DFT results

Task: estimate the r²SCAN result for an aluminum–vacancy defect pair (Al_{Sn}–v_{O}) in tetragonal rutile tin dioxide (charge +1, atom: Sn with 5 O at 1.97 to 2.04 Å, 2.3 Å from the defect).
Answer: ground-state Bader charge of Sn 2.48 e and defect-induced change in the Bader charge on tin -0.10 e